DFT results

Ru6GeAs (R-3m) / PW91 (remark: doubtful: it includes the strain energy of another functional's geometry) / enthalpy of formation: 0.2 eV per atom
orthorhombic ZnSrOTe (Cmcm, #63) / GGA-PBE / enthalpy of formation: -1.5 eV per atom
tetragonal Sn2ZrBa3O9 (P4/mmm, #123) / r²SCAN / enthalpy of formation: -2.9 eV per atom
LaAlSc2O6 (P3m1) / GGA-PBEsol (remark: doubtful: it includes the strain energy of another functional's geometry) / enthalpy of formation: -3.1 eV per atom
orthorhombic SnPbNi2O7 (Ima2, #46) / PBE+U / enthalpy of formation: -1.2 eV per atom
CsCl-type FeCo / r²SCAN / enthalpy of formation: -0.2 eV per atom
tetragonal Cr2PCl (P4mm, #99) / r²SCAN (remark: doubtful: it includes the strain energy of another functional's geometry) / enthalpy of formation: -0.1 eV per atom
GeSiCSn (P3m1) / GGA-PBE / enthalpy of formation: 0.4 eV per atom
MgAgCu (Imma) / GGA-PBEsol (remark: doubtful: it includes the strain energy of another functional's geometry) / enthalpy of formation: -0.1 eV per atom
tetragonal MnRb3F6 (I4/mmm, #139) / GGA-PBEsol / enthalpy of formation: -2.6 eV per atom
WP2 (C2/m) / vdW-DF-C09 (remark: doubtful: it includes the strain energy of another functional's geometry) / enthalpy of formation: -0.4 eV per atom
tetragonal ZnLiPTe4 (I-4, #82) / PET-MAD-S 1.6 (machine-learned potential) / enthalpy of formation: -0.3 eV per atom
rhombohedral Sn2Zn3Pt3 (R3m, #160) / PW91 (remark: doubtful: it includes the strain energy of another functional's geometry) / enthalpy of formation: -0.2 eV per atom
VW3Ge4Si4 (Imm2) / GGA-PBEsol / enthalpy of formation: -0.3 eV per atom
hexagonal CuNaAs (P63/mmc, #194) / r²SCAN / enthalpy of formation: -0.3 eV per atom
tetragonal Sb2RhCoO6 (P4mm, #99) / LDA / enthalpy of formation: -1.2 eV per atom